First-principles data

Hg4SSe2Te (space group R3m)
functional: PET-OMat-S (machine-learned potential)
VRH shear modulus G: 13.68 GPa
E_Hill: 36.81 GPa
stiffness matrix element C11: 61.68 GPa
stiffness matrix element C12: 28.83 GPa
stiffness matrix element C13: 26.56 GPa
stiffness matrix element C33: 70.05 GPa

CaCd2GeSi (space group I4mm, tetragonal)
functional: DFT-r2SCAN
DOS within ~0.2 eV of E_F: 0.378 states/eV per atom
directionally averaged bare plasma frequency: 4.308 eV
ω_p (basal plane): 3.910 eV
c-axis Drude plasma frequency: 5.009 eV
directionally averaged resistivity–mean free path product: 17.86 10⁻¹⁶ Ω m²
ρλ figure of merit for basal-plane transport: 24.04 10⁻¹⁶ Ω m²

CsRbV2N4 (space group F-43m, cubic)
functional: DFT-HSE06
density: 4.473 g/cm3
average nearest-neighbor distance: 2.191 Å
a-axis lattice constant: 8.236 Å
mean bond length at the Rb site for 20-fold coordination: 3.475 Å
mean bond length at the Cs site for 20-fold coordination: 3.476 Å

CaSiO2S (space group P4mm, tetragonal)
functional: LAK
calculated E_g^dir: 2.260 eV